DFT results

DFT (r2SCAN) predicts that Ag₁₃In₃ [Amm2] (+1% axial strain in the [100] direction) has a density of states within about 0.4 eV of the Fermi energy of 0.282 states/eV per atom, a strain energy of 0.422 meV per atom and a σ (uniaxial, tension positive) of 0.400 GPa.